Task: estimate the r2SCAN+rVV10 result for the reaction Ta-N + HBr → Ta-Br + H-N of one molecule with one Ta-N bond in Ta₃N₅ in the amorphous state (one 1.9 Å bond screened for a low transition-state energy, first shell of attacked Ta: 6 N, of leaving N: 2 Ta at 145° from the bond, before the molecule is introduced) (remark: a learned potential made the glass).
Answer: net Bader charge of the tantalum atom under attack 2.60 e and q_Bader(leaving N) -1.31 e

Task: estimate the r2SCAN+rVV10 result for the reaction Ta-O + H2S → Ta-SH + H-O of one molecule with one Ta-O bond in Ta₂O₅ in the amorphous state (post-reaction structure for a 2.02 Å scissile bond chosen as representative, where the attacked tantalum had 6 O ligands and the leaving oxygen bound 2 Ta at 167° to the bond) (remark: a learned potential made the glass; other bonds change too; the attacked bond doesn't fully break).
Answer: net Bader charge of the tantalum atom under attack 2.89 e, q_Bader(leaving O) -1.25 e, AIM charge on the sulfur atom from the reactant molecule -0.42 e and net Bader charge on the transferring H 0.66 e